Simulation summary

| Compound | Space group | Functional | Result |
|---|---|---|---|
| TlAg2YBr6 (thallium silver yttrium bromide) | R3 | r2SCAN+rVV10 | first-neighbor distance r(Y–Br) 2.80 angstrom; first-neighbor distance r(Ag–Br) 2.83 angstrom; first-neighbor distance r(Tl–Br) 3.18 angstrom |
| ordered Rb0.5K1.5PdP | Pm | r2SCAN+rVV10 | first-neighbor distance r(Pd–P) 2.33 angstrom; first-neighbor distance r(K–P) 3.27 angstrom; first-neighbor distance r(K–K) 3.32 angstrom; first-neighbor distance r(Rb–K) 3.34 angstrom |
| Fe2Pt8Al intermetallic | C2/m | r2SCAN | first-neighbor distance r(Fe–Pt) 2.63 angstrom; first-neighbor distance r(Pt–Al) 2.66 angstrom |
| C32H26F10N2O4 | P-1 | r2SCAN+rVV10 | first-neighbor distance r(H–O) 1.00 angstrom; first-neighbor distance r(H–N) 1.02 angstrom; first-neighbor distance r(C–H) 1.08 angstrom; first-neighbor distance r(C–O) 1.24 angstrom; first-neighbor distance r(C–F) 1.33 angstrom; first-neighbor distance r(C–C) 1.38 angstrom |
| W2Ni5Ir2 | P-1 | r2SCAN | first-neighbor distance r(W–Ni) 2.50 angstrom; first-neighbor distance r(Ni–Ir) 2.52 angstrom |
| CdPa2NpO8 | I-4m2 | r2SCAN | first-neighbor distance r(Pa–O) 2.29 angstrom; first-neighbor distance r(Np–O) 2.34 angstrom; first-neighbor distance r(Cd–O) 2.41 angstrom |
| Sc3Au2In3 intermetallic | P-62m | r2SCAN | first-neighbor distance r(Sc–Au) 2.85 angstrom; first-neighbor distance r(Au–In) 2.97 angstrom |
| Sr3Ag3Al8 | Immm | r2SCAN | first-neighbor distance r(Ag–Al) 2.66 angstrom; first-neighbor distance r(Al–Al) 2.75 angstrom; first-neighbor distance r(Sr–Al) 3.24 angstrom |
| V2P3O10 | P21/m | r2SCAN+U | first-neighbor distance r(P–O) 1.49 angstrom; first-neighbor distance r(V–O) 1.98 angstrom |
| Cs2PuI6 (cesium plutonium iodide) | Fm-3m | r2SCAN+U | first-neighbor distance r(Pu–I) 3.00 angstrom; first-neighbor distance r(Cs–I) 4.25 angstrom |
| Ti2NbPd8 intermetallic | C2/m | r2SCAN | first-neighbor distance r(Ti–Pd) 2.60 angstrom; first-neighbor distance r(Nb–Pd) 2.73 angstrom |
| Sr2Pd6GaAs (strontium palladium gallium arsenide) | R-3m | r2SCAN | first-neighbor distance r(Pd–As) 2.41 angstrom; first-neighbor distance r(Pd–Ga) 2.47 angstrom; first-neighbor distance r(Sr–Pd) 3.21 angstrom |